Calculated properties

PtTaTiS6 (P1) was studied in rev-vdW-DF2 (remark: doubtful: it relaxed to a cell whose proportions differ from the given one's by over 8%), where its volume equals 19.3 A^3/atom.
Tl2Ag2USe4 (010) (C2/m) (4.2 Å thin film) was studied in DFT-HSE06, where its electron affinity (EA) equals 3.73 eV.
Within DFT-PBEsol, Sn3CuAu4 (P-6m2) is found to have an electronic DOS in a window of about ±0.4 eV centered on the Fermi energy of 0.389 states/eV per atom.
Within SevenNet-0 (machine-learned potential), InScSe2 (R3m) is found to have an enthalpy of formation of -1.19 eV atom⁻¹.